Ag<sub>5</sub>Cu<sub>2</sub> (I4/mmm) was studied in r2SCAN+SOC, where its formation energy equals 0.05 eV/atom.

Nb<sub>6</sub>MnMg (Pm-3) was studied in r2SCAN, where its shear modulus (Hill average) equals 50.16 GPa, its Young's modulus (Hill average) equals 136.9 GPa, its elastic constant C11 equals 307.7 GPa, its elastic constant C12 equals 99.70 GPa, its elastic constant C44 equals 29.33 GPa and its Poisson's ratio (Hill average) equals 0.365.

Within HSE06, NaClF (I4/mmm) (biaxial ε<sub>∥</sub> = -0.8%, (110) plane) is found to have a strain normal to the (110) plane of 0.668 %.

Within LDA, C<sub>6</sub>H<sub>9</sub>N<sub>3</sub>S<sub>2</sub> (P2<sub>1</sub>) (+2.4% equibiaxial strain in (001), other strain components zero) is found to have an electron effective mass of 2.76 m_e.

Within revTPSS, RhCu (Pm-3m) (remark: doubtful: it includes the strain energy of another functional's geometry) is found to have a formation energy of 0.17 eV/atom.

Within PBEsol, YFe<sub>3</sub>Ni<sub>2</sub> (P6/mmm) is found to have a volume of 13.5 Å³/atom.

Within PBEsol, V<sub>3</sub>Pt<sub>5</sub> (P4/mmm) is found to have a density of states within about 0.2 eV of the Fermi level of 0.775 states/eV per atom, a shear modulus (Hill average) of 127.8 GPa, a Young's modulus (Hill average) of 330.7 GPa, an elastic constant C11 of 523.5 GPa, an elastic constant C12 of 104.2 GPa and an elastic constant C13 of 183.1 GPa.

Within PBEsol, Mn<sub>2</sub>Fe<sub>3</sub>Pt<sub>2</sub>Ni (Pmm2) (remark: not the ground state; doubtful: it relaxed to a cell whose proportions differ from the given one's by over 8%) is found to have a formation energy of -0.02 eV/atom.

Within PBEsol+DMFT, Sr<sub>4</sub>Hf<sub>3</sub>RuO<sub>12</sub> (P4/mmm) (keeping the Ba<sub>4</sub>Hf<sub>3</sub>RuO<sub>12</sub> lattice) is found to have a largest lasting moment of a d shell in the paramagnet of 1.575 μB and a largest instantaneous moment of a d shell of 1.998 μB.

Within MS0, In<sub>2</sub>ScB<sub>2</sub>N<sub>5</sub> (R3m) is found to have an electron effective mass of 0.26 m_e.

Ca<sub>2</sub>NbBiO<sub>6</sub> (R3) was studied in MACE-MPA-0 (machine-learned potential), where its elastic constant C44 equals 36.67 GPa, its Poisson's ratio (Hill average) equals 0.311, its longitudinal speed of sound in a polycrystal equals 5.198 km/s, its transverse speed of sound in a polycrystal equals 2.724 km/s and its elastic Debye temperature equals 368.6 K.

K<sub>2</sub>AgAuSe<sub>2</sub> (C2/m) (keeping the K<sub>2</sub>AgAuS<sub>2</sub> lattice) was studied in r2SCAN, where its mean distance to the nearest neighbour equals 2.710 Å and its mean distance from the Se site to its 2 nearest neighbours equals 2.455 Å.

Within HSE06, Rb<sub>2</sub>CdSi (Cmcm) is found to have a density of 3.437 g/cm³, a mean distance to the nearest neighbour of 3.155 Å, a lattice constant a of 11.06 Å, a lattice constant b of 8.297 Å, a lattice constant c of 6.559 Å and a mean distance from the Si site to its 2 nearest neighbours of 2.564 Å.

CaMgCd<sub>2</sub>Al<sub>2</sub> (P-3m1) was studied in SevenNet-0 (machine-learned potential), where its bulk modulus equals 47 GPa.

Within WC, FeGa4Al (I4/mcm) (+3% uniaxial strain along [110]) is found to have a magnetic moment of 0.08 μB/atom.

ZrTi<sub>2</sub>N<sub>3</sub> (I4/mmm) ([110] axis strained uniaxially by -1.5%) was studied in r2SCAN, where its lattice constant a equals 3.084 Å, its lattice constant c equals 13.17 Å, its density equals 6.072 g/cm³, its mean distance to the nearest neighbour equals 2.094 Å, its shortest distance from Zr to its first shell of neighbours equals 2.160 Å and its longest distance from Zr to its first shell of neighbours equals 2.229 Å.